Crystal  Space group  System  Functional  Remark  Result
α-Al2O3  R-3c  interstitial Fe, in its lowest form at each charge  DD-r2SCAN  the supercell may bias an open shell's anisotropy; not checked against measurements  lowest diagonal component of the elastic dipole tensor in its principal axes, for charge state +1 and a Fermi level at the valence band edge (positive if it swells the crystal) 13.9 eV; elastic dipole tensor, middle principal component, q = +1, E_F at VBM, positive if the defect expands the lattice 13.9 eV; P_1 in the +1 charge state for E_F = E_v (elastic dipole principal values ordered P_1 ≥ P_2 ≥ P_3, positive for dilatation of the crystal) 29.6 eV
wurtzite GaN  -  complex of a Be substitutional on Ga and a Sn substitutional on Ga (BeGa–SnGa), in its lowest form at each charge  DFT-r2SCAN  not checked against measurements  lowest principal value of the force dipole tensor at defect charge q = 0 (positive when it dilates the crystal) -1.4 eV; intermediate principal elastic dipole component, charge 0 (sign convention: positive = expansive) -1.0 eV; elastic dipole tensor, max. principal value (q = 0, > 0 for expansion) -0.5 eV
wurtzite AlN  -  complex of a S substitutional on N and a Ti substitutional on Al (SN–TiAl), in its lowest form at each charge  DD-r2SCAN  the pair may not be bound; not checked against measurements  lowest diagonal component of the elastic dipole tensor in its principal axes, for charge state +2 and a Fermi level at the valence band edge (positive if it swells the crystal) 16.9 eV; elastic dipole tensor, middle principal component, q = +2, E_F at VBM, positive if the defect expands the lattice 16.9 eV; P_1 in the +2 charge state for E_F = E_v (elastic dipole principal values ordered P_1 ≥ P_2 ≥ P_3, positive for dilatation of the crystal) 25.3 eV